First-principles data

r²SCAN ΔSCF on r²SCAN+rVV10 geometries predicts that a C atom (in C4H10Al; bonded to 2 H, C and Al, and to Hf of the surface) of reacted AlEt3 (split into C4H10Al (on Hf and O) and C2H5 (on Hf)) on pristine (001) facet of m-HfO2 (0.95 nm⁻² coverage) (remark: not checked against measurements; the surface is metastable, as it has a lower form; other products may be lower) has a XPS chemical shift of C 1s with respect to C bound to 2 H, C and Al in gaseous triethylaluminium of -0.51 eV, an initial-state C 1s binding-energy shift with respect to C bonded to 2 H, C and Al in the gas-phase AlEt3 molecule of 0.79 eV and a core-hole screening contribution to the C 1s BE shift, referenced to C bonded to 2 H, C and Al in gaseous Al(C2H5)3 of -1.30 eV.

HSE06 ΔSCF on r²SCAN+rVV10 geometries predicts that a C atom (in C8H19HfN2O2; bonded to 3 H and N; one of 2 alike) of the adsorbed product of the step O-Hf(NEtMe)3* + AcOH → O-Hf(NEtMe)2(OAc)* + HNEtMe (earlier: Hf(NEtMe)4 binds at O-H and loses NEtMe as HNEtMe) on α-cristobalite SiO2(101) surface with 4.9 single silanol groups per nm² (0.61 nm⁻² coverage) (remark: not checked against measurements; the product may have lower forms) has a core-level C 1s binding-energy shift relative to C bonded to 3 H and N in gaseous Hf(NEtMe)4, a mean over 4 such atoms of -0.23 eV.